{"compound": "clean InSb (110)", "system": "neutral Si atom on In's site, 1.80 nm² surface cell", "method": "r²SCAN+rVV10", "mean length of the Si atom's bonds to the host (in the top atomic layer) [Å]": 2.59, "mean length of the Si atom's bonds to the host (in the second atomic layer) [Å]": 2.65, "mean length of the Si atom's bonds to the host (in the third atomic layer) [Å]": 2.66, "mean length of the Si atom's bonds to the host (in the fourth atomic layer) [Å]": 2.68, "mean length of the Si atom's bonds to the host (in the sixth atomic layer) [Å]": 2.69}